Calculated properties

Task: estimate the r2SCAN meta-GGA result for tetragonal Sr2Ag4Ga3Sn (P-4m2, No. 115).
Answer: wavelength (dip in reflectance) 390 nm and reflectance (dip in reflectance) 39 %

Task: estimate the r2SCAN meta-GGA result for Hf3TiN (Pm-3m).
Answer: wavelength (dip in reflectance) 430 nm and reflectance (dip in reflectance) 41 %

Task: estimate the r2SCAN meta-GGA result for tetragonal La2Pd3ZnAs4 (P-4m2, No. 115).
Answer: wavelength (dip in reflectance) 650 nm and reflectance (dip in reflectance) 44 %

Q: What does r2SCAN meta-GGA give for tetragonal V3Mo2Al (P4/mmm, No. 123)?
A: The wavelength (dip in reflectance) is 430 nm and the reflectance (dip in reflectance) is 54 %.

Q: What does r2SCAN meta-GGA give for tetragonal Ca2AgZn4Si3 (P-4m2, No. 115)?
A: The wavelength (dip in reflectance) is 660 nm and the reflectance (dip in reflectance) is 42 %.

Task: estimate the r2SCAN meta-GGA result for rhombohedral MgPd3Al3 (R-3m, No. 166).
Answer: wavelength (dip in reflectance) 470 nm and reflectance (dip in reflectance) 35 %

Q: What does r2SCAN+rVV10 give for tetragonal K4Ag3Cl10 (I4/mmm, No. 139)?
A: The wavelength (dip in reflectance) is 410 nm and the reflectance (dip in reflectance) is 1 %.

Q: What does r2SCAN meta-GGA give for tetragonal Mg4Zn3In (P4/mmm, No. 123)?
A: The wavelength (dip in reflectance) is 570 nm and the reflectance (dip in reflectance) is 71 %.

Task: estimate the r2SCAN meta-GGA result for cubic MoBe22 (Fd-3m, No. 227).
Answer: wavelength (dip in reflectance) 690 nm and reflectance (dip in reflectance) 54 %

Q: What does r2SCAN meta-GGA give for ScHf5P6 (C2/m)?
A: The wavelength (dip in reflectance) is 600 nm and the reflectance (dip in reflectance) is 35 %.

Q: What does r2SCAN meta-GGA give for monoclinic Sr2CaGe2N2 (P21/m, No. 11)?
A: The wavelength (dip in reflectance) is 430 nm and the reflectance (dip in reflectance) is 29 %.

Q: What does r2SCAN meta-GGA give for monoclinic W2As3 (C2/m, No. 12)?
A: The wavelength (dip in reflectance) is 420 nm and the reflectance (dip in reflectance) is 43 %.

Q: What does r2SCAN meta-GGA give for rhombohedral MgPt6Al8 (R-3, No. 148)?
A: The wavelength (dip in reflectance) is 570 nm and the reflectance (dip in reflectance) is 38 %.

Task: estimate the r2SCAN+rVV10 result for rhombohedral BaYSe2 (R-3m, No. 166).
Answer: wavelength (dip in reflectance) 590 nm and reflectance (dip in reflectance) 3 %

Task: estimate the r2SCAN meta-GGA result for cubic HfPdAgIn (F-43m, No. 216).
Answer: wavelength (dip in reflectance) 460 nm and reflectance (dip in reflectance) 36 %

Q: What does r2SCAN meta-GGA give for orthorhombic Ba2InGa (Amm2, No. 38)?
A: The wavelength (dip in reflectance) is 420 nm and the reflectance (dip in reflectance) is 39 %.